Simulation summary

[r2SCAN meta-GGA] triclinic La5 Li1 N10 O1 Si4 in P1: ΔE_hull = 0.0 meV/atom, crystal binding energy relative to isolated atoms = 6.02 eV/atom, mass density = 5.60 g/cm3
[HSE06 hybrid DFT] RbPaV2O8 in P-3m1: calculated E_gap = 4.71 eV
[r²SCAN+rVV10] La2Fe2I in P63/mmc: La 5d PDOS at EF (states/eV/La atom) = 0.35, La 4f PDOS at EF (states/eV/La atom) = 0.030, Fe 3d PDOS at EF (states/eV/Fe atom) = 0.38, I 5p PDOS at EF (states/eV/I atom) = 0.013
[r²SCAN+U] triclinic Ag3 Mn1 O8 P2 in P-1: average volume per atom = 12.2 Å³ per atom
[r2SCAN meta-GGA] SrRh2Sn2 in P4/nmm: average Bader charge of Sr = 1.42 e, average Bader charge of Rh = -0.95 e, average Bader charge of Sn = 0.24 e
[r2SCAN meta-GGA] triclinic F6 Ru1 Sr1 in P-1: Ru 4d PDOS per atom integrated over occupied states = 5.6, occupied Ru 4d band centre relative to the VBM = -4.02 eV, F 2p PDOS per atom integrated over occupied states = 5.6, occupied F 2p band centre relative to the VBM = -4.78 eV
[r2SCAN meta-GGA] D019 Co3Pt in P63/mmc: bulk elastic modulus = 229 GPa
[r2SCAN meta-GGA] tetragonal Be1 La1 N1 Pd1 in P4/nmm: La 5d PDOS at EF (states/eV/La atom) = 0.39, La 4f PDOS at EF (states/eV/La atom) = 0.046, Pd 4d PDOS at EF (states/eV/Pd atom) = 0.11, N 2p PDOS at EF (states/eV/N atom) = 0.060
[r²SCAN shifted to the HSE06 gap] monoclinic Ag3 O14 P2 Sb3 in P21/c: refractive index at 589 nm in a direction 4° from the a axis = 1.88, b-axis refractive index at 589 nm = 1.91, n (λ = 589 nm, E nearly ⊥ ab) = 1.92
[r²SCAN+rVV10] monoclinic Ag1 Ca1 Te3 Y1 in P21/m: electron effective mass along a direction 4° from [100] = 0.24 m_0, b-axis electron effective mass = 0.30 m_0, conduction-band effective mass at 4° from the normal to the (001) plane = 1.8 m_0
[r²SCAN+U] triclinic Cr2 F8 W1 in P-1: critical temperature for antiferromagnetic order = 70 K, TMF = 107 K, TCW = -97 K, magnon bandwidth = 23 meV, maximum spin wave speed c_max = 5.4 km/s, velocity of the slowest spin waves = 3.4 km/s
[r2SCAN meta-GGA] NASICON-type NaTi2(AsO4)3: mean Na Bader volume = 9.2 Å3, mean Ti Bader volume = 6.8 Å3, mean As Bader volume = 7.8 Å3, mean O Bader volume = 16.7 Å3